Simulation summary

Within r2SCANh, orthorhombic GeWO₄ in Pna2₁ is found to have a ΔEf of -1.91 eV per atom.

trigonal Rh₂WO₆ in P312 was studied in r2SCAN+U, where its ΔEf equals -1.50 eV per atom.